Computed values

Bi_2 cluster on Si(100)-(2×1) with H on both dimer atoms, one apiece, lowest total energy among the structures sampled, no cluster-surface reaction by PBEsol (remark: the same calculation in r2SCAN+rVV10 missed its lab check) => binding energy per atom against free atoms (positive if bound) 1.66 eV
Mo6 cluster on defective freestanding 1L-MoS$_2$, with 1 of every 16 top-face S atoms missing, lowest total energy among the structures sampled, no cluster-surface reaction by HSE06+D3(BJ)//r²SCAN+rVV10 (remark: the same calculation in r2SCAN+rVV10 missed its lab check; the program warned about an electronic state) => binding energy per atom against free atoms (positive if bound) 3.80 eV